Q: What does RPBE ΔSCF on r2SCAN+rVV10 geometries give for a surface Co atom (bonded to 9 Co, and to O of the adsorbate; 0.1 Å above the adsorbate-free surface's top heavy atom; one of 3 alike) beside intact adsorbed OH on Co(0001) (clean surface) (θ = 1.19 nm⁻²) (remark: about the mean of a spin-split line)?
A: The core-level Co 2p3/2 binding-energy shift (relative to the substrate's own line) is -0.15 eV.